{"formula": "Co2BC3", "sg": "Fmmm", "xc": "GGA-PBEsol", "remark": "doubtful", "net magnetic moment [μB/atom]": 0.0}
{"formula": "Rh6MnCuGa8", "sg": "I4/mmm", "xc": "r2SCAN meta-GGA", "net magnetic moment [μB/atom]": 0.2}
{"formula": "FeCo3B4", "sg": "Pm", "case": "-0.75% uniaxial strain along [010]", "xc": "OFR2", "net magnetic moment [μB/atom]": 0.1}
{"formula": "NiTi", "sg": "P31m", "xc": "GGA-PBEsol", "net magnetic moment [μB/atom]": 0.0}
{"formula": "Mn3FePd4", "sg": "P4/mmm", "xc": "TASK", "remark": "not the ground state", "net magnetic moment [μB/atom]": 2.2}
{"formula": "FeNi2B", "sg": "Pnma", "xc": "TM", "net magnetic moment [μB/atom]": 0.7}
{"formula": "EuNiSn3", "sg": "I4mm", "xc": "r2SCAN meta-GGA", "net magnetic moment [μB/atom]": 1.4}
{"formula": "FeRh4Si2", "sg": "R-3m", "xc": "GGA-PBEsol", "net magnetic moment [μB/atom]": 0.6}
{"formula": "BaVI4", "sg": "P2/m", "case": "spins up-up-down", "xc": "WC", "net magnetic moment [μB/atom]": 0.2}
{"formula": "ZrTa2VS8", "sg": "P2/m", "xc": "r2SCAN+D3(BJ)", "net magnetic moment [μB/atom]": 0.2}
{"formula": "CuNiO2", "sg": "C2/m", "case": "spins parallel", "xc": "LDA+U", "net magnetic moment [μB/atom]": 0.2}
{"formula": "TiCoPtAl", "sg": "F-43m", "case": "-2.4% uniaxial strain along [001]", "xc": "GGA-PBEsol", "net magnetic moment [μB/atom]": 0.4}
{"formula": "FePt2", "sg": "I41/amd", "case": "spins alternating (110) planes", "xc": "rMS-RPBEl", "net magnetic moment [μB/atom]": 0.0}
{"formula": "TaOsAgO6", "sg": "P312", "xc": "GGA-PBEsol", "net magnetic moment [μB/atom]": 0.2}
{"formula": "Mo4CrMn3", "sg": "P4/mmm", "xc": "r2SCAN meta-GGA", "remark": "doubtful", "net magnetic moment [μB/atom]": 0.6}
{"formula": "HfTiRhAg3", "sg": "P4mm", "xc": "r2SCAN meta-GGA", "net magnetic moment [μB/atom]": 0.1}